Simulation summary

Bi4Te4SeS (P2/m), -2.25% uniaxial strain along [010] by r2SCAN+D3(BJ) → average volume per atom 32.1 A^3/atom